At the r2SCAN+rVV10 level, La3BiTe2 in Cmmm shows a bulk modulus B of 58 GPa.
According to r²SCAN, CaNiRuB2 in I-4m2 has a bulk modulus B of 98 GPa.
At the r²SCAN level, a (230)-oriented surface of orthorhombic Au4In9Nd11 in #65 shows a surface energy γ of 1.0 J/m^2.
According to r²SCAN, rhombohedral Pt3S2 in #155 has a volume per atom of 17 Å³/atom.
According to G0W0@r2SCAN, tetragonal Al8CaCu4 in #139 has an inelastic lifetime τ of 2 eV electrons in the G0W0 approximation of 14.4 fs, a λ_IMFP of electrons at an energy of 2 eV (G0W0) of 11.6 nm, a λ_IMFP of electrons at an energy of 5 eV (G0W0) of 1.5 nm, a G0W0 hole lifetime at 2 eV of 16.7 fs and a hole λ_inel (2 eV, G₀W₀) of 9.5 nm.
At the r2SCANh level, hexagonal Li3Nb7O19 in #176 shows a calculated Eg (direct) of 3.64 eV, a calculated band gap with SOC of 3.40 eV, a ρ of 4.85 g/cm3 and an energy relative to the most stable decomposition products of 85 meV/atom.
According to r²SCAN, a (010)-oriented surface of monoclinic Mg3N4SnSr in #8 has a surface energy γ of 1.6 J/m^2.
According to r²SCAN, rhombohedral MgZr2 in #166 has a ρ of 4.87 g/cm3, an energy relative to the most stable decomposition products of 57 meV/atom, a cohesive energy (E_coh) of 4.32 eV per atom and a density of states at the Fermi level of 0.45 per eV per atom.